Computed values

crystal, space group, functional, resistivity at 300 K [μΩ cm], experimental value
B2 NiAl, -, r2SCAN, 5.5, resistivity 9.3 μΩ cm (300 K)
HfH, R-3m, PBEsol, 36.1, -
NaCd2, P6/mmm, r2SCAN, 11.6, -
La2SnSbTe2, P-4m2, PBEsol, 51.2, -